{"compound": "Be substituted at the Ti position in non-crystalline TiB2", "system": "mean over sites", "method": "r2SCAN meta-GGA", "remark": "a learned potential made the glass", "magnetic moment per Be atom [μ_B]": 0, "d_NN of Be [Å]": 2.00}